First-principles data

formula, space group, functional, result
SrCrF4, I4/mcm, r2SCAN+U, minimum chromium–fluorine bond distance d_min 1.97 Å; minimum strontium–fluorine bond distance d_min 2.49 Å
BaYAgS3, Cmcm, r2SCAN, minimum silver–sulfur bond distance d_min 2.50 Å; minimum yttrium–sulfur bond distance d_min 2.79 Å; minimum barium–sulfur bond distance d_min 3.12 Å